First-principles data

In2Ga2AsP3 [C2]; WC (remark: doubtful: it includes the strain energy of another functional's geometry); energy of mixing from InGaP2 and InGaAs2 in the I-42d structure 3.415 meV/atom
InGaAsP [Cc, monoclinic]; r²SCANh (remark: doubtful: it includes the strain energy of another functional's geometry); energy of mixing from InGaP2 and InGaAs2 in the I-42d structure 3.143 meV/atom